- otherwise adsorbate-free Si(001)(2×1), band of the wag of SiH2 bonded to Ge and Si (one mode per cell) at the reacting site before the step SiH2* → SiH* + H* (bridging neighbouring atoms of two dimers in one row (Si and Ge)), 2.4 nm² cell: GGA-PBEsol harmonic wavenumber 603 cm-1